Formula	Space group	System	Functional	Remark	Result
gas-phase reaction Co(Me-amd)2 → CoH(Me-amd) + CH3NC(CH3)NCH2	-	Me-amd: N,N'-dimethylacetamidinate	PBE0-D3(BJ)//ωB97M-V	the same calculation in ωB97M-V missed its lab check on main-group barriers; the saddle lies below the separated products; a ground state's spin is unsure; a bond opens before this saddle, over an unknown barrier	activation enthalpy at 298 K (one step) 164.3 kJ/mol
Ta at the Σ9 (221)[1-10] symmetric tilt grain boundary in fcc Cu	-	one solute atom per 0.77 nm²	PBEsol	only its sign in r2SCAN was checked against measurements	Rice-Wang change in the work of separation per solute atom (negative if embrittling) (solute at its most stable site on either fracture surface) 0.01 eV
MoSi2	I4/mmm	randomly placed interstitial N atoms, 5.8 per 100 lattice sites	PBEsol	-	root-mean-square displacement of the atoms from their lattice sites 0.13 Å; largest principal strain against the perfect crystal at equal volume (in any cell, uncertain by up to 2 points) 1.6 %; mean number of Si neighbors of an interstitial 2.5; mean number of Mo neighbors of an interstitial 1.9
Mo	Im$\bar{3}$m	Nb solute substituting for Mo at the 71° mixed dislocation with Burgers vector 1/2⟨111⟩, slip vector 1/2⟨111⟩ on (110), line sense along ⟨111⟩, one defect per 8.1 Å of dislocation length	r2SCAN on PBEsol geometries	this method missed its lab check in other metals	binding energy to the dislocation (positive if they attract) 0.27 eV
OH on Ni(111)	-	cell cross-section 0.85 nm^2	rev-vdW-DF2	not checked against measurements	mean formation energy per adsorbate (1.2 per nm², against H2O(g) and H2(g)) -0.37 eV; mean formation energy per adsorbate (4.7 per nm², against H2O(g) and H2(g)) -0.27 eV; mean formation energy per adsorbate (7.1 per nm², against H2O(g) and H2(g)) -0.22 eV; mean formation energy per adsorbate (9.4 per nm², against H2O(g) and H2(g)) -0.17 eV
O vacancy near the interface of orthorhombic Hf$_{0.5}$Zr$_{0.5}$O$_{2}$(100) on amorphous SiO$_{2}$	-	interface 1 + 1.8 Å into o-Hf$_{0.5}$Zr$_{0.5}$O$_{2}$, 2 hafnium + 1 zirconium neighbours	HISS	one site in one model; a metastable level in HSE06; the same calculation in HSE06 missed its lab check	transition level above valence band of orthorhombic Hf0.5Zr0.5O2 (+1/0) 4.67 eV; transition level above valence band of orthorhombic Hf0.5Zr0.5O2 (0/-1) 5.96 eV; transition level above valence band of orthorhombic Hf0.5Zr0.5O2 (-1/-2) 5.87 eV
regular Si-Si bond with added 2 F near the interface of SiO2 on Si(001) (model 2)	-	1.9 Å on the silicon side of interface no. 1	HISS	one site in one model; shallow levels aren't counted	stable charge across the gap of Si 0.00 e
gas-phase electron-impact dissociative ionization ZrF$_{3}$(NH$_{2}$) + e⁻ → F⁺ + ZrF$_{2}$(NH$_{2}$) + 2e⁻	-	-	CCSD(T)//ωB97X-D3(BJ)	not checked against measurements	thermochemical threshold energy at 0 K 24.02 eV
Al_Sn in free-standing monolayer 1T-SnSe$_{2}$	-	-	r2SCAN+rVV10	a carrier spreads over the cell; one charge is never the lowest in HSE06 (negative U); such values missed their lab check	transition level above valence band (+1/0) 0.38 eV; transition level below conduction band (+1/0) 0.72 eV; transition level relative to the vacuum level (+1/0) -5.95 eV; transition level above valence band (0/-1) 0.33 eV; transition level below conduction band (0/-1) 0.77 eV; transition level relative to the vacuum level (0/-1) -6.00 eV
Ru(tmm)(CO)3 adsorbed on Ru(0001) precovered with 3.8 NH per nm²	-	1.59 nm² cell, tmm: trimethylenemethane	RPBE//rev-vdW-DF2	the same calculation in rev-vdW-DF2 missed its lab check on clean surfaces; an adsorbed state may be short-lived	adsorption energy (negative if bound) -0.35 eV; change in adsorption energy from the clean surface (positive if weaker) 0.72 eV
wurtzite AlN with Ca on 16.7% of the cation sites and Zr on 16.7% of the cation sites	-	(0001) film at +3% biaxial strain, one quasi-random Al32Ca8Zr8N48 cell, single domain	r2SCAN	the same calculation in r2SCAN+rVV10 missed its lab check	piezoelectric constant d33,f of a clamped film (along its normal) 14.00 pm/V
gaseous tetraisopropoxohafnium (Hf(OiPr)4)	-	C atom (bonded to 3 H and C; one of 8 alike), isolated molecule	r2SCAN ΔSCF on r2SCAN+rVV10 geometries	its lab check passed, but lacked some of these elements	core-level C 1s binding energy (from the vacuum level, calibrated to one measured line) 290.17 eV; core-level C 1s binding-energy shift (relative to C bonded to 4 H in gaseous CH4) -0.68 eV; initial-state part of the C 1s shift (relative to C bonded to 4 H in gaseous CH4) 0.12 eV; final-state (screening) part of the C 1s shift (relative to C bonded to 4 H in gaseous CH4) -0.80 eV